Computed values

Tl2PbHfS4 (C2/c) by r2SCAN+rVV10 -> Hf quadrupolar coupling constant CQ (absolute value) 136 MHz, highest pure quadrupole resonance frequency of hafnium 29.0 MHz
CeDyHo2N4 (P2/m) by r2SCAN meta-GGA -> volume per atom 14.8 Å³ per atom